First-principles data

Q: What does DFT-r2SCAN give for interstitial O near the interfaces of the HfO2/SiO2 stack on Si(110) (1.6 Å into the amorphous HfO2 from interface 3, the second interface of SiO2 with HfO2, bonded to 2 Hf + 1 O at charge 0, bonded to 3 Hf at charge -2, Fermi level at the VBM of Si, against O2 molecules) (remark: one site in one model; its depth differs with its charge; not checked against measurements)?
A: The E_form(q = -1) is 0.60 eV.

Q: What does r2SCAN on HSE06 geometries give for C on O's site next to Ti on Hf's site in HfO2 (Pca21) (charge -1, spin 1/2, on the O site with 3 Hf at a mean 2.10 Å, about C1 symmetry, nucleus: O with 3 Hf at 2.04 to 2.13 Å, 2.92 Å from the atom with the most spin) (remark: this charge is never the stable one; the electron may be partly the host's own)?
A: The e²qQ/h for ¹⁷O is 1.70 MHz and the atomic spin population (Voronoi partitioning) is 0.016 electrons.

Q: What does DFT-HSE06 give for the complex formed by a Ge substitutional on Y and a Si substitutional on Y in cubic Y2O3 (most stable configuration of each charge state) (remark: its two charges lie on unlike sites or axes; not checked against measurements)?
A: The defect level E(+2/0) − Ev, hydrostatic strain with ΔV/V₀ = -1.5% is 3.448 eV, the defect level E(+2/0) − Ev, hydrostatic strain with ΔV/V₀ = +1.5% is 3.253 eV, the Ev-referenced +2/0 charge-state transition energy at -2% biaxial strain in the (001) plane, most favourable orientation is 3.496 eV, the Ev-referenced +2/0 charge-state transition energy at +2% biaxial strain in the (001) plane, most favourable orientation is 3.232 eV, the (+2/0) charge transition level above the VBM at -1% strain under uniaxial stress along [110], most favorable defect orientation is 3.378 eV and the (+2/0) charge transition level above the VBM at +1% strain under uniaxial stress along [110], most favorable defect orientation is 3.352 eV.

Q: What does DFT (LDA) give for polar Pca2₁ Hf0.5Zr0.5O2 with cation-site fractions of 6.25% La and 6.25% Ta (film orientation (001), biaxial strain 0%, one Hf14Zr14La2Ta2O64 SQS, switching path: uniform, polar ↔ spacer layer swap) (remark: not checked against measurements)?
A: The ferroelectric switching barrier is 38.5 meV per formula unit, the energy offset of the reversed-polarization state from the starting state, without dopant migration is -4.0 meV per formula unit and the half the switched polarization along c is 53.9 μC/cm2.